Task: estimate the optB88-vdW//rev-vdW-DF2 result for the reaction Ru(dmbd)(CO)3* + O* → Ru(CH3C(CH)C(CH2)CH3)(CO)3* + OH* on Ru(0001) (dmbd: 2,3-dimethylbutadiene) (remark: the same calculation in rev-vdW-DF2 missed its lab check; a ligand is bound by another atom than usual).
Answer: activation barrier from reactants adsorbed at infinite separation 1.98 eV

Task: estimate the rev-vdW-DF2 result for the reaction MoCp(CO)2(NO)* + O* → Mo(CO)2(NO)* + cyclo[CH(O)CHCHCHCH]* on Mo(110) (remark: this method missed its lab check; the path may rise further; only an estimate, as no saddle converged).
Answer: activation barrier from reactants adsorbed at infinite separation 4.89 eV